Computed values

Crystal, Space group, System, Functional, Remark, Result
rhombohedral Pd2AgCuIn, "R3m, rhombohedral", "neutral Ag monovacancy, 35-atom cell, chemical potentials of the pure elements", optPBE-vdW, doubtful: it includes the strain energy of another functional's geometry, defect formation energy 1.0 eV
Au3In4Sb2, Immm, "(010) surface, 4.7 Å film", r2SCAN+SOC, doubtful, average DOS within approximately ±0.2 eV of the Fermi level 0.332 states/eV per atom
SrInB2O6, R-3, "Sn substituting for In, 1 in 4", HSE06 hybrid DFT, -, energy of substitution -2.7 eV
tetragonal ordered Sr0.5Ca0.5TiO3, "I-42m, tetragonal", -, r2SCAN meta-GGA, -, volume per atom 12 Å^3/atom
Ni3AgSn2Sb, Cm, "(010) surface, 8.2 Å film", r2SCAN meta-GGA, -, surface energy γ 1.0 J m⁻²
triclinic Hg2Zn5S6Se, "P1, triclinic", "neutral Hg monovacancy (next to 4 S), 28-atom cell, chemical potentials of the pure elements", TM, doubtful: it includes the strain energy of another functional's geometry, defect formation energy 2.4 eV
tetragonal Mg4VO5, "I4/m, tetragonal", "(001) face, 8.5 Å thin film", PBEsol+DMFT, not the ground state, maximum long-time d-shell magnetic moment in the paramagnetic phase 2.940 μB; largest instantaneous d-shell magnetic moment 3.000 μB
Ba2Sr2HfSnS8, Pm, -, HSE12s, -, calculated E_gap 3.5 eV